Computed values

| Compound | Space group | Functional | Result |
|---|---|---|---|
| filled beta-Mn-type Ni2Mo3N | - | r2SCAN meta-GGA | crystallographic density Dx 9.65 g/cm3; energy above the convex hull of competing phases -47 meV per atom; energy of cohesion 5.44 eV per atom; N(EF) 0.39 per eV per atom |
| lithium manganese fluoride (LiMnF4) | P2_1/c | r2SCAN meta-GGA | crystallographic density Dx 3.51 g/cm3; energy above the convex hull of competing phases -15 meV per atom; energy of cohesion 4.37 eV per atom |
| gadolinium palladium boride (GdPd7B) | F-43m | r2SCAN meta-GGA | crystallographic density Dx 11.05 g/cm3; energy above the convex hull of competing phases 3 meV per atom; energy of cohesion 4.84 eV per atom; N(EF) 0.40 per eV per atom |
| CsLiPb2 | Fd-3m | DFT (PBE) | crystallographic density Dx 5.65 g/cm3; energy above the convex hull of competing phases 35 meV per atom; energy of cohesion 2.29 eV per atom; N(EF) 0.16 per eV per atom |